## MoTaTe4 (Pmn21)
optB86b-vdW results
total magnetic moment per atom: 0.00 μ_B/atom

## SnPb4Tl4 (I4/mmm)
r2SCAN+rVV10 results
total magnetic moment per atom: 0.00 μ_B/atom

## Hf3CeN4 (R-3m)
r²SCAN results
total magnetic moment per atom: 0.00 μ_B/atom

## AlZnAsS (R3m)
r²SCAN results
total magnetic moment per atom: 0.00 μ_B/atom

## ordered Mg0.75Hg0.25Te (P-43m)
r²SCAN results
total magnetic moment per atom: 0.00 μ_B/atom

## Sc4C3 (I-43d)
r2SCAN+rVV10 results
total magnetic moment per atom: 0.00 μ_B/atom

## Rh4Sc3Li (Im-3m)
r²SCAN results
total magnetic moment per atom: 0.00 μ_B/atom

## ZnSiAsP (Cc)
r2SCAN+rVV10 results
total magnetic moment per atom: 0.00 μ_B/atom

## AlI2Cl5 (Pmn21)
r2SCAN+rVV10 results
total magnetic moment per atom: 0.00 μ_B/atom

## Sb3S4Cl (Cc)
HSE results
total magnetic moment per atom: 0.00 μ_B/atom

## Al4Y2Ca2O11 (Cm)
r²SCAN results
total magnetic moment per atom: 0.00 μ_B/atom

## SrMnTeO6 (P312)
r²SCAN results
total magnetic moment per atom: 0.00 μ_B/atom